DFT results

We ran HSE06 on copper diphosphide (P2<sub>1</sub>/c, no. 14) and found that its calculated smallest direct gap is 1.56 eV.

We ran r²SCAN+rVV10 on AlZr<sub>4</sub>S<sub>8</sub> (F-43m, no. 216) and found that its D<sub>calc</sub> is 3.89 g/cc, its energy relative to the most stable decomposition products is 48 meV/atom, its cohesive energy per atom is 5.72 eV/atom and its total density of states (TDOS) at E<sub>F</sub> is 0.45 per eV per atom.

When Ca2Si (P63/mmc) is calculated with HSE06+D3, the calculated bandgap energy is 0.66 eV. Experiment gives Ca2Si (Pnma) a band gap of 0.9 eV (298 K).

When AlTaO4 (Pbcn) is calculated with HSE06, the calculated bandgap energy is 4.99 eV.

When the (010) HfTiNb<sub>4</sub>O<sub>8</sub>N<sub>4</sub> surface (C2/m, no. 12) is calculated with r²SCAN, the specific surface energy is 0.77 J/m².

When MgHg3Se4 (P-43m) (temperature: 300) is calculated with Boltzmann equation in PET-MAD, on a structure that the potential relaxed and DFT didn't, the MLIP-predicted mean relative line width of the phonon modes at 300 K from the Peierls-Boltzmann equation is 11.70 %.

We ran r²SCAN with independent particles and HSE06's gap, where absorption reaches 1 per μm on GaSe (P-6m2) (remark: by direct transitions alone, 0.33 eV above the indirect gap) and found that its optical absorption edge taken at α = 1 μm⁻¹ is 2.01 eV.

We ran PBE0, of the electrons alone, at long wavelengths on Lu<sub>4</sub>HfO<sub>8</sub> (Cmc2<sub>1</sub>, no. 36) and found that its real part of the refractive index is 1.828 and its refractive index anisotropy (Δn) is 0.037.

We ran r²SCAN on NiS (P213) and found that its bulk modulus K is 83 GPa. As measured, NiS (NiAs type, P63/mmc) has a bulk modulus of 156 GPa (isothermal, powder XRD).

We ran r²SCAN on Sc<sub>6</sub>Fe<sub>16</sub>Ga<sub>7</sub>Sb (I4/mmm, no. 139) and found that its modulus of rigidity is 46 GPa and its Young modulus is 122 GPa.

We ran HSE06 on OsIr2ZnGa2Ge2 (P-4n2) and found that its calculated smallest direct gap is 0.39 eV.

When BaCu<sub>2</sub>O<sub>4</sub> (Cmmm, no. 65) is calculated with r²SCAN+rVV10 with independent particles and HSE06's gap, where absorption reaches 1 per μm (remark: by direct transitions alone, 0.53 eV above the indirect gap), the optical absorption edge taken at α = 1 μm⁻¹ is 3.19 eV.

We ran r²SCAN on the (100) surface of Zr2CN (Fd-3m) and found that its vacuum work function is 2.75 eV.

We ran r²SCAN+rVV10 on BaMgHgSb<sub>2</sub> (Pnma, no. 62) (temperature: 300) and found that its lattice thermal conductivity along the most conductive direction at 300 K (BTE, r2SCAN) is 0.67 W m⁻¹ K⁻¹, its isotope-pure κ<sub>ph</sub> at T = 300 K, averaged over directions (BTE, r2SCAN) is 0.45 W m⁻¹ K⁻¹, its relative weight of four-phonon processes in the scattering of heat-conducting phonons at 300 K (r2SCAN Boltzmann transport) is 19.9 %, its thermal-conductivity-weighted median phonon mean free path at 300 K from r2SCAN BTE calculations is 6.7 nm, its lattice thermal conductivity along the a axis at 300 K from the Boltzmann transport equation with r2SCAN is 0.29 W m⁻¹ K⁻¹ and its BTE-calculated b-direction phonon thermal conductivity κ<sub>ph</sub> at 300 K in r2SCAN is 0.67 W m⁻¹ K⁻¹.

We ran r²SCAN on TiPd<sub>5</sub>Au<sub>2</sub> (P4/mmm, no. 123) and found that its V/N is 15.5 Å^3/atom.

When CaLuHf<sub>2</sub>N<sub>4</sub> (R-3m, no. 166) (wavelength: 1240, thickness: 10) is calculated with r²SCAN, for the best-conducting or the mean polarisation, the lowest plasmon energy ħω_p (highest-conductivity or averaged polarization) is 1.81 eV.